First-principles data

clean Cu(111) surface, one impact of a neutral 5 eV O atom, 0° off-normal, 0 K slab, initial line of flight 0.71 and 1.90 Å from two Cu atoms of the top layer, depth z positive into the slab from the outermost host atom by r²SCAN molecular dynamics (remark: the total energy wasn't well conserved; one trajectory, not a mean) => ΔE_pot(t = 1.2 fs) 0.17 eV, ΔE_pot(t = 9 fs) -1.67 eV, ΔE_pot(t = 15.8 fs) -3.32 eV, ΔE_pot(t = 22.2 fs) 1.12 eV, ΔE_pot(t = 24.7 fs) -1.79 eV, ΔE_pot(t = 32.5 fs) -3.73 eV
hydroxylated m-HfO2(-111) (terminal OH 2.3 nm⁻², bridging OH 2.3 nm⁻²) with 3.1 nm⁻² of OH then replaced by Cl, one impact of a neutral 50 eV Ar atom, incidence along the normal, b = 1.87 Å to O at the top and b = 0.10 Å to Hf at depth 1.0 Å below the top, aimed 0.1 Å from the highest Hf atom, slab at 0 K, depths referenced to the host's highest atom, positive below, negative above by r²SCAN molecular dynamics (remark: the pseudopotentials make the closest collision's repulsion too high; the total energy wasn't well conserved; one trajectory, not a mean) => ΔE_pot(t = 24.6 fs) 40.55 eV, ΔE_pot(t = 33.2 fs) 3.99 eV, ΔE_pot(t = 39.6 fs) 5.07 eV, ΔE_pot(t = 45.9 fs) 6.38 eV, ΔE_pot(t = 52.3 fs) 7.84 eV, ΔE_pot(t = 92.9 fs) 18.21 eV
(100) surface of silicon, initially bare with p(2×2) buckled dimers, after addition of 10.2 chlorine atoms per square nanometer, one impact of a neutral 50 eV Ar atom, incident along the surface normal, impact point 0.1 Å from the centre of the widest gap among the topmost atoms, path 0.29 Å from Cl at 1.1 Å below the top and 0.60 Å from Si at 3.0 Å below the top, substrate at 0 K, depths relative to the highest host atom, positive downward by r²SCAN molecular dynamics (remark: one trajectory, not a mean) => ΔE_pot(t = 0.8 fs) -0.01 eV, ΔE_pot(t = 5 fs) 0.08 eV, ΔE_pot(t = 9.2 fs) 1.17 eV, ΔE_pot(t = 13.5 fs) 8.06 eV, ΔE_pot(t = 18.8 fs) 25.44 eV, ΔE_pot(t = 20.1 fs) 24.08 eV